DFT results

## Bi1 F4 Hg1 Sn2 (space group P-1), spin-paired calculation
r2SCAN results
calculated smallest direct gap: 1.02 eV

## Al3 La1 Zn1 (space group I4mm)
phonons alone in PBEsol, at 300 K results
electron λ_mfp(300 K): 11.2 nm

## Ba4O3Te (space group Pmmm)
r2SCAN results
cell volume per atom: 27 Å³ per atom

## H2 Li1 Pd2 (space group I4/mmm)
isotropic Eliashberg theory in r2SCAN results
isotropic Migdal–Eliashberg critical temperature: 1.4 K